First-principles data

| formula | space group | system | functional | remark | result |
|---|---|---|---|---|---|
| bare m-ZrO2(-111) with adsorbed CHF3 | - | coverage 0.75 per nm², intact | r²SCAN+rVV10 | - | net QTAIM charge of the adsorbate -0.03 e; change in vacuum level on adsorption -0.07 eV |
| Cl segregated at the Σ5 (310)[001] symmetric tilt grain boundary in bcc Mo | - | most stable interstitial site, one solute atom per 0.78 nm² | r2SCAN | this method missed its lab check | ΔE_seg (bulk Mo substitutional reference, negative = exothermic segregation) -1.64 eV |
| C | No. 227 | substitutional chlorine impurity (ClC), charge +1, spin 1, about C2v symmetry, nucleus: C with 4 C at 1.48 to 1.56 Å, 1.48 Å from the atom with the most spin, mean of 4 alike | r²SCAN on HSE06 geometries | - | atomic spin population (Voronoi partitioning) -0.008 electrons |
| the aqueous cleavage of the Si-O bond of SiH2(OH)-OSiH3 (a cluster model of hydrogen silsesquioxane) by water (helped by H3PO4) | - | 3 further explicit waters, etchant at 1 mol/L, associative path | ωB97M-V/SMD//B3LYP-D4 | this method missed its lab check | Gibbs energy of activation at 25 °C taken as the largest increase from the reactants or any preceding minimum 78.8 kJ mol⁻¹; log10 k (Eyring, per bond, k in s⁻¹, 25 °C, 1 M etchant) -1.0; log10 k_Eyring (second order, per bond, k in L mol⁻¹ s⁻¹, dilute limit, 25 °C) -1.0 |